Crystal	Case	Functional	Remark	Result
Mo(N(CH3)2)4 adsorbed on Mo(110) precovered with 4.6 H per nm²	slab area 1.75 × 10⁻¹⁴ cm² per cell	optB88-vdW//rev-vdW-DF2	the same calculation in rev-vdW-DF2 missed its lab check on clean surfaces	chemisorption or physisorption energy (negative if bound) -3.80 eV
SiI3CH2CHCH2 adsorbed on Si-terminated NiSi2(111)	-	RPBE//rev-vdW-DF2	the same calculation in rev-vdW-DF2 missed its lab check	chemisorption or physisorption energy (negative if bound) 0.11 eV; formation energy with CH4(g), SiH4(g), HI(g) and H2(g) as reference species 1.60 eV
H2S on GaN(10-10) where each outermost Ga holds one OH and each outermost N holds one H	coverage 1.01 × 10¹⁴ cm⁻², molecular state	ωB97M-V//r²SCAN+rVV10	not checked against measurements	E_slab+ads − E_slab − E_ads,free -0.39 eV
CF3COOH adsorbed on amorphous Al2O3 with 7.2 OH per nm²	coverage 0.90 per nm², intact	HSE06-D3//r²SCAN+rVV10	not checked against measurements; one small patch, and a learned potential made the glass; the surface is metastable, as it has a lower form; at best metastable, as a reacted form is lower in r2SCAN+rVV10	E_slab+ads − E_slab − E_ads,free -1.27 eV